First-principles data

Crystal, Symmetry, Functional, Remark, Result
bilayer with MgI2 on top of HfS2, -, HSE06 with r2SCAN's spin-orbit shift, -, calculated energy gap of HfS2 2.01 eV; calculated energy gap of MgI2 4.25 eV
RuIn3 (101) [P42/mnm] deposited on GaAs (110) [F-43m], -, r2SCAN+rVV10, -, work of interfacial separation 1.39 J m⁻²; shortest interfacial contact distance 2.52 angstrom; interface dipole -0.505 eV
Pb (001) deposited on TaN (10−10) (tungsten carbide type), -, r2SCAN+rVV10, -, "work of separation (WoS) 0.780 J m⁻²; effective work of adhesion min(W_sep, 2γ_metal) 0.777 J m⁻²; Young contact angle θY 48.3 °; interfacial separation 2.55 angstrom"
Rh (111) deposited on andalusite-type Al2SiO5 (101), -, r2SCAN+rVV10, this method failed a lab check: a work of adhesion's change between two substrates, "work of separation (WoS) 0.950 J m⁻²; effective work of adhesion min(W_sep, 2γ_metal) 0.952 J m⁻²; Young contact angle θY 130 °"
bilayer Mg(OH)2, -, r2SCAN+rVV10, this method failed a lab check: normal stiffness, normal stiffness per unit area 172 GPa/nm
YH2 (111) [Fm-3m] deposited on Mg (0001) [P63/mmc], -, r2SCAN+rVV10, -, work of interfacial separation 1.00 J m⁻²; shortest interfacial contact distance 2.13 angstrom; ΔΦ (YH2 relative to Mg) -0.932 eV
RbMnF3 (100) [Pm-3m] with an InN (11-20) [P63mc] overlayer, -, r2SCAN+rVV10 with HSE06 band edges, -, valence band lineup (InN measured from RbMnF3) 1.03 eV; conduction band lineup (InN measured from RbMnF3) -3.77 eV
ordered Bi2Se1.5S1.5, R3m, r2SCAN+rVV10, -, shear modulus μ 21 GPa; Young's modulus 53 GPa
BaO2 (001) [I4/mmm] with a SrGa4O7 (110) [C2/c] overlayer, -, r2SCAN+rVV10 with HSE06 band edges, -, valence band lineup (SrGa4O7 measured from BaO2) -0.601 eV; conduction band lineup (SrGa4O7 measured from BaO2) -0.0830 eV
Y3Si5 deposited on GaAs (001), -, r2SCAN with HSE06 band edges, this method failed a lab check: a barrier's change between two contacts on one III–V crystal; this method failed a lab check: a barrier's change between two nitrides or other such compounds on Si or Ge, ΦBn 0.378 eV; ΦBp 0.847 eV
Cu (100) [Fm-3m] deposited on ZrGeO4 (001) [I41/a], -, r2SCAN+rVV10, this method failed a lab check: work of separation, work of interfacial separation 0.995 J m⁻²
Pmmn TaNi3(001) on P4/nmm LaCuOSe(101), -, r2SCAN+rVV10, -, shortest interfacial contact distance 1.92 angstrom; interface dipole 0.791 eV
amorphous Si0.8La0.2O1.9/4H-SiC gate stack, -, r2SCAN with hybrid band edges, a learned potential made the glass, "valence band offset (VBO, barrier for holes) 2.59 eV"
Fe3Si (100) [Fm-3m] deposited on NaYS2 (10-14) [R-3m], -, r2SCAN+rVV10, -, shortest interfacial contact distance 2.45 angstrom; interface dipole 0.647 eV
Zr2Ni (101) [I4/mcm] deposited on ZrSiSe (001) [P4/nmm], -, r2SCAN+rVV10, -, work of interfacial separation 1.77 J m⁻²; shortest interfacial contact distance 2.43 angstrom; ΔΦ (Zr2Ni relative to ZrSiSe) -1.34 eV
Ir (001) deposited on antifluorite-type Na2O (111), -, r2SCAN+rVV10 with HSE06 band edges, -, ΦBn 2.59 eV